We ran r2SCAN meta-GGA on interstitial H in zinc-blende ZnS (F-43m) (charge -1, C2v symmetry, local vibrational mode: the highest of 3) and found that its harm. freq. is 1282 cm⁻¹, its vibrational wavenumber in the harmonic approximation using a cell with 64 sites and a single k point is 1277 cm⁻¹ and its harmonic LVM frequency ω after D-for-H substitution at the defect is 912 cm⁻¹.
We ran HSE06-D3(BJ)//r2SCAN+rVV10 on the reaction InCH3(g) + H* → InH(CH3)* (insertion in a surface bond) at a surface Al atom on H-covered AlN(0001) (H on three top atoms in four, 1.00 nm² cell) (remark: not checked against measurements; a lower path may exist) and found that its activation energy with respect to the adsorbed reactant is 1.76 eV and its ETS relative to separated reactants is -1.10 eV.
When an O atom (bonded to 4 In; 3.14 Å from the defect) at interstitial H (charge +1; as a hydroxyl; nearest metals In at 2.6 Å, In at 2.7 Å, In at 2.8 Å, In at 2.9 Å and In at 2.9 Å) in In2O3 with an amorphous structure is calculated with LAK on r2SCAN geometries (remark: such values missed their lab check; a learned potential made the glass), the ¹⁷O QCC (C_Q) is 1.21 MHz.
When one impact of a neutral 5 eV Cl atom on reconstructed amorphous SiO2 with F (impacting along the normal, with in-plane distances of 0.56 Å from F (1.4 Å below the surface top) and 0.92 Å from Si (2.3 Å below the surface top), at 0 K) is calculated with r2SCAN molecular dynamics (remark: not checked against measurements; one trajectory, not a mean; a learned potential made the glass), the θf (scattered Cl, from normal) is 9 deg and the scattering angle of reflected Cl relative to the incident direction is 171 deg.
When gaseous SiFCl (name: chlorofluorosilylene) is calculated with binary-encounter-Bethe (BEB) theory on G0W0 levels//ωB97X-D3(BJ) (remark: not checked against measurements), the electron energy at the peak of the ionisation cross section is 74 eV.
We ran ωB97X-D3(BJ) on a reaction intermediate of RuOF4 + Al(CH3)2Cl → RuOClF3 + Al(CH3)2F (ligand exchange, gas phase) (2S+1 = 1, both reactant-side and product-side bonds present) and found that its Al–F distance (bond formed in the reaction) is 1.76 angstrom and its Mayer bond order (MBO) of the Al–F bond created during the reaction is 0.66.
When F on O's site next to Si on Y's site in cubic Y2O3 (Ia-3) (charge +2, C1 symmetry, local vibrational mode: the highest of 4, mainly a stretch of O-Si) is calculated with RPBE at r2SCAN's lattice (remark: its lab check passed, but had no case like this), the harm. freq. is 772 cm⁻¹.
We ran r2SCAN+rVV10 on a 5-atom Ti cluster on β-Si3N4(10-10) with 4.5 NH2 and 4.5 NH per nm² (remark: this method missed its lab check; reactions weren't searched for, so a lower one may exist) and found that its energy of a surface-bond-breaking form relative to the ground-state intact form is -4.42 eV.
When an In atom (bonded to 5 O; 2.84 Å from the defect) at an O vacancy (charge +2; the missing O was bonded to 3 In; nearest metals In at 2.4 Å, In at 2.6 Å, In at 2.8 Å, In at 2.8 Å and Ga at 2.9 Å) in non-crystalline In-Ga oxide of metal composition In:Ga = 3:1 is calculated with r2SCAN meta-GGA (remark: such values missed their lab check, which had only other elements; a learned potential made the glass), the C_Q(¹¹⁵In) is 267 MHz and the asymmetry parameter of the nuclear quadrupole interaction is 0.79.
We ran GGA-PBEsol on antisite disorder in VSi2 (P6222) (long-range order parameter 0.50, where 1 is ordered and 0 random, begun with parallel moments) (remark: the lattice partly rebuilt itself on relaxing; a cell changed shape, which a film might not allow) and found that its ρ is 4.52 g/cm3 and its (V − V_perfect)/V_perfect at equal number of lattice sites (uncertainty ≥ 0.5 pp) is 5.3 %.
We ran r2SCAN ΔSCF on a Hf atom (bonded to 7 O at 2.02 to 2.55 Å and 1 Cl at 2.63 Å; bonded to the added Cl; 3.1 Å into the amorphous HfO2 from the electrode's outer plane) at Cl on O's site (1.9 Å into the amorphous HfO2 from the electrode's outer plane) in a stack of amorphous HfO2 sandwiched between Ti3AlC(001) electrodes (remark: atoms' shifts narrowly missed their lab check; one small model of the interface; the stack's own moments are left out; without the defect, a final state screened by an electron from the metal, up to 1 eV under the poorly screened one; a final state screened by an electron from the metal, up to 1 eV under the poorly screened one; the frozen core made Hf's shifts 21% too large in test molecules) and found that its ΔBE (Hf 4f, same atom, with defect minus without) is 0.21 eV.
When Cr on Zn's site in MgZn7Se8 (F-43m) (an ordered alloy, on the 4b site with 4 Se neighbours at a mean 2.47 Å) is calculated with r2SCAN with HSE06 band edges (remark: this method missed its lab check on levels), the zero-phonon line (ZPL) for electron capture at q = +1 is 1.65 eV, the E_rel (e⁻ capture at q = +1) is 0.26 eV, the mean energy of the phonons coupled to electron capture by a center of charge +1 is 23 meV, the Huang–Rhys factor S (lower bound, electron capture, q = +1) is 11.0, the classical barrier height Eb for radiationless electron capture at defect charge +1 is 1.88 eV and the emission bandwidth at 300 K for electron capture by a center of charge +1 is 0.28 eV.
When the reaction Ru(Me-amd)2(CO)2* → Ru(Me-amd)(CO)2* + Me-amd* on Al-terminated RuAl(100) precovered with 13.6 H per nm² (1.61 nm² cell, Me-amd: N,N'-dimethylacetamidinate) is calculated with rev-vdW-DF2 (remark: this method missed its lab check on clean surfaces' barriers; the barrier may be far too high, as the path may not begin at the reactant's lowest pose; DFT didn't follow the whole path), the activation energy from the adsorbed reactant is 1.18 eV.
When aqueous Si–Ge hydrolysis (cluster: Si(GeH3)2(OH)-GeH3, model for: SiGe, reagent: H2O, assisting species: H3PO4) (3 extra explicit H2O, [etchant] = 1 M, associative alternative to the lowest pathway found) is calculated with r2SCAN-D4/SMD//B3LYP-D4 (remark: this method missed its lab check; ωB97M-V's barriers for Ge and SiGe are far above those from measured etch rates), the largest free energy barrier at 25 °C measured from the reactants or any preceding minimum is 97.3 kJ/mol.
When PH3 on Si(111) terminated by one F atom per surface Si atom (intact molecule, surface coverage 0.87 nm^-2) is calculated with rev-vdW-DF2//r2SCAN+rVV10 (remark: not checked against measurements; an idealized termination), the adsorption energy (negative if bound) is -0.16 eV.
We ran r2SCAN meta-GGA on Cu at the coincidence-site interface formed by Ir(111) and wurtzite-type AlN(000-1) with N termination (preferred site, area per solute 0.77 nm², surface cell ratio 4:3, relative rotation 30°, residual AlN strain 1% / 1%) (remark: an idealized interface, with no sites tried inside the AlN) and found that its solute-to-nearest-Ir distance for the Cu solute is 2.53 angstrom, its solute-to-nearest-Al distance for the Cu solute is 2.69 angstrom, its solute-to-nearest-N distance for the Cu solute is 2.87 angstrom, its q_Bader of the Cu solute is 0.39 e, its Hirshfeld-projected local moment on the Cu impurity atom is 0.00 Bohr magnetons and its Voronoi polyhedral volume of the Cu solute atom is 14.0 Å³.
When a C atom (in C2H6Al; bonded to 3 H and Al; one of 2 alike) of the adsorbed product of the step AlHMe2 → AlMe2* + H* on uncovered (111) face of copper (surface coverage 1.14 nm⁻²) is calculated with RPBE ΔSCF on r2SCAN+rVV10 geometries (remark: its lab check passed, but had no case like this; the product may have lower forms), the BE(C 1s) relative to the Fermi edge with single-line experimental calibration is 283.11 eV.
We ran ωB97M-V//ωB97X-D3(BJ) on the gas-phase dissociative ionization e⁻ + MgH(NEt2) → Mg(NEt2)⁺ (rearranged) + H + 2 e⁻ (remark: not checked against measurements) and found that its 0 K thermochemical threshold energy is 9.60 eV.
We ran r2SCAN meta-GGA on an O atom (bonded to 2 In and 1 Zn; 2.86 Å from the defect) at interstitial H (charge -1; as H on metal; nearest metals Zn at 1.6 Å, Zn at 1.7 Å, Zn at 2.8 Å, Zn at 2.8 Å and Ga at 3.0 Å) in amorphous InGaZnO_x (In/Ga/Zn molar ratio 2/1/3) (remark: not checked against measurements; a learned potential made the glass; usually not the lowest form at this charge; without the cell's charged background, about 0.2 eV higher per unit of positive charge; with the core hole its sign may differ) and found that its O 1s binding energy shift without final-state effects, relative to the O average in the defect-free film is -0.43 eV and its initial-state ΔBE(O 1s) vs. the same atom without the defect is -0.16 eV.
We ran GGA-PBEsol on the band of the symmetric Ru-F stretch of F bonded to three Ru (one mode per cell) at the reacting site before the step WF5* → WF4* + F* (earlier: WF6 dissociates at its bond to F) on uncovered (0001) face of ruthenium (1.0 nm² surface cell) and found that its mean length of the bonds involved in the stretch is 2.233 angstrom.
We ran G0W0@ωB97X-D3(BJ)//ωB97X-D3(BJ) on gaseous MoOCl4 (name: tetrachlorooxomolybdenum) (remark: not checked against measurements) and found that its binding energy of occupied level 7, counted from the highest, with levels of like energy grouped is 14.5 eV, its binding energy of occupied level 8, counted from the highest, with levels of like energy grouped is 15.0 eV, its binding energy of occupied level 9, counted from the highest, with levels of like energy grouped is 15.9 eV, its binding energy of occupied level 10, counted from the highest, with levels of like energy grouped is 16.0 eV, its binding energy of occupied level 11, counted from the highest, with levels of like energy grouped is 25.2 eV and its binding energy of occupied level 12, counted from the highest, with levels of like energy grouped is 25.8 eV.
We ran HSE06 hybrid DFT on a nearest-neighbor Ga_Al–V_Al pair in θ-alumina (C2/m, No. 12) (charge -2, spin 1/2, on the Al site with 4 O at a mean 1.77 Å and the Al site with 4 O at a mean 1.77 Å, about C1 symmetry, nucleus: O with 4 Al at 1.80 to 2.04 Å, 2.6 Å from the atom with the most spin) and found that its ¹⁷O HFC principal value Aii (lowest in magnitude) is -1.45 MHz, its intermediate-magnitude principal value of the ¹⁷O hyperfine tensor is -1.50 MHz, its oxygen-17 hyperfine interaction tensor eigenvalue farthest from zero is -19.3 MHz and its A_iso^core(¹⁷O) is 4.58 MHz.
We ran RPBE + harmonic transition-state theory on rescaled r2SCAN geometries and vibrations on Cl migration by the interstitial mechanism in RuO2 (P42/mnm) (at rest Cl takes a site of O and pushes that atom out, in the fastest direction, along [001]) (remark: not checked against measurements; run without spin, though r2SCAN would give the crystal moments; one saddle of the network is mostly a move of host atoms, with an assumed prefactor; an unconverged hop may be higher; most of the impurity would be trapped at vacancies, so a measured diffusivity would be lower; reaching this path from the most stable site may cost more) and found that its log10 of the diffusion coefficient in m²/s at 100 °C is -20.9, its log10 of the diffusion coefficient in m²/s at 400 °C is -14.7, its log10 of the diffusion coefficient in m²/s at 800 °C is -11.8, its apparent activation energy of the diffusion coefficient at 400 °C is 1.03 eV and its common logarithm of the diffusion frequency factor D₀ in m²/s at 400 °C is -7.0.
When a single Ta adatom on Al(111) under 1.5% of biaxial tension is calculated with transition-state theory on RPBE with r2SCAN+rVV10's prefactor (remark: not checked against measurements; the adatom is metastable, as it's lower once it enters or rearranges the surface; the prefactor is assumed, and may be tenfold off; only a scale, as the barrier is under 3 kT), the rate constant kex(100 °C) per path for exchange with a surface atom is 1.1e+11 s⁻¹, the rate constant kex(250 °C) per path for exchange with a surface atom is 2.6e+11 s⁻¹ and the rate constant kex(400 °C) per path for exchange with a surface atom is 4.2e+11 s⁻¹.
When a nearest-neighbor Mg_Hf–Li_i pair in monoclinic hafnium oxide (P21/c, No. 14) (charge 0, spin 1/2, about C1 symmetry, nucleus: Li with 5 O at 1.85 to 2.18 Å, 1 Mg at 2.35 Å and 2 Hf at 2.74 to 2.78 Å, part of the defect, 2.18 Å from the atom with the most spin) is calculated with HSE06 hybrid DFT (remark: this charge is never the stable one), the ⁷Li A-tensor eigenvalue with the smallest absolute value is 1.81 MHz, the intermediate-magnitude principal component of the ⁷Li HFC tensor is -5.56 MHz and the largest-magnitude principal value of the ⁷Li hyperfine tensor is -6.35 MHz.
When the vapor-phase ligand metathesis of W(CH3)Cl4 with Al(CH3)3 giving W(CH3)2Cl3 and Al(CH3)2Cl is calculated with ωB97M-V//ωB97X-D3(BJ) (remark: not checked against measurements; strong spin-orbit coupling is left out), the H(products) − H(reactants) at 298 K is -72.5 kJ/mol, the reaction Gibbs energy ΔrG at 100 °C and 1 bar is -73.6 kJ/mol, the reaction Gibbs energy ΔrG at 200 °C and 1 bar is -74.3 kJ/mol, the reaction Gibbs energy ΔrG at 300 °C and 1 bar is -75.1 kJ/mol and the reaction Gibbs energy ΔrG at 400 °C and 1 bar is -75.8 kJ/mol.
We ran HSE06 on r2SCAN geometries on an O atom (bonded to 3 Ga at 1.87 to 1.91 Å) in non-crystalline Ga-Zn oxide of metal composition Ga:Zn = 5:1 (quenched, defect-free, sample ID 3) (remark: such values missed their lab check; a learned potential made the glass; the sign means little, as η is near 1) and found that its ¹⁷O QCC (C_Q) is 3.89 MHz.
We ran r2SCAN ΔSCF on an O atom (neighbours Ga at 1.88 Å (which has 4 O), Ga at 1.94 Å (4 O), In at 2.23 Å (6 O), In at 2.31 Å (6 O)) in non-crystalline In-Ga oxide of metal composition In:Ga = 1:2 (quenched, defect-free, sample ID 3) (remark: not checked against measurements; a learned potential made the glass) and found that its EB(O 1s) − ⟨EB(O 1s, defect-free film)⟩ is 0.72 eV.
When CCN on the (111) surface of platinum is calculated with RPBE//rev-vdW-DF2 (remark: the same calculation in rev-vdW-DF2 missed its lab check), the formation energy E_f with respect to gaseous CH4, NH3 and H2 is 4.42 eV.
We ran HSE06 hybrid DFT on Hg on C's site in C (Fd-3m) (charge 0, spin 1, about C2v symmetry, nucleus: C with 4 C at 1.51 to 1.55 Å, 4.61 Å from the atom with the most spin, mean of 4 alike) and found that its isotropic ¹³C hyperfine coupling constant is 8.74 MHz, its ¹³C anisotropic hyperfine parameter b (A∥ = a + 2b) is 1.21 MHz, its spin-up minus spin-down electron count in the atom's Voronoi cell is 0.018 electrons, its atomic s spin population ρs (PAW sphere) is 0.003 electrons and its PAW-sphere p spin population of the atom is 0.011 electrons.
We ran ωB97X-D3(BJ) on the gas-phase ligand exchange Sb(N(CH3)2)3 + Zn(C2H5)2 → Sb(N(CH3)2)2(C2H5) + Zn(N(CH3)2)(C2H5) and found that its ΔSr(T = 298 K, P = 1 bar) is 16.7 J/(mol K) and its reaction zero-point energy change ΔE_ZPE is 0.8 kJ/mol.
When the reactant complex of the gas-phase protolysis MoO2(acac)2 + CH3OH → MoO2(CH3O)(acac) + Hacac (singlet; Hacac: acetylacetone (enol), acac: acetylacetonate) is calculated with ωB97X-D3(BJ), the ΔS(298 K, 1 bar) relative to separated reactants is -149.8 J/(mol K) and the Hirshfeld fragment charge (first reactant) is 0.07 e.